{"formula": "Sc3BiN", "sg": "Pm-3m", "case": "on the lattice of Sc3InN", "xc": "PET-OMat-S (machine-learned potential)", "v_L (polycrystal) [km/s]": 4.842, "transverse sound velocity v_t of the polycrystalline aggregate [km/s]": 2.488, "Debye temperature derived from elastic moduli [K]": 317.2}